According to r2SCAN, Mg2SSe (P4/mmm) has a computed electronic band gap of 2.82 eV. According to LDA, CoPd3Ni2 (Amm2) (+3% biaxial strain in the (001) plane) has a D(E) averaged from about 0.2 eV below to about 0.2 eV above EF of 1.526 states/eV per atom, a spin polarization P close to the Fermi level of -77.52 % and a largest on-site spin moment of 2.043 μ_B. Experimentally, unstrained SiZrO4 (body-centred tetragonal, I41/amd) has a band gap of 6.5 eV (approximate experimental value). According to GW (G0W0 from PBE), SiZrO4 (I-4m2) (-2.4% biaxial strain in the (001) plane) has a computed electronic band gap of 5.23 eV. At the r2SCAN level, ordered Ge0.25Sn0.5Si0.25O2 (Cmm2) (remark: doubtful: it includes the strain energy of another functional's geometry) shows a formation energy of -2.09 eV atom⁻¹. At the PBEsol level, ordered Na0.25Li0.75H (Pmmm) shows an incompressibility of 34 GPa. In the lab, unstrained TiO2 (anatase, I41/amd) shows an electron mass of 1 m_e (smallest effective mass, slightly oxygen-deficient). At the PBE level, rutile titania (P4_2/mnm) (+1.5% biaxial strain in the (001) plane) (remark: doubtful) shows a conduction-band effective mass of 0.86 mₑ. At the HSE06@PBE level, HgBe3S2Se2 (Pmm2) shows a computed direct band gap of 2.404 eV. According to r2SCAN, YCu (Pm-3m) (remark: without LO-TO splitting) has a highest-frequency Γ mode without LO–TO splitting of 147 cm⁻¹.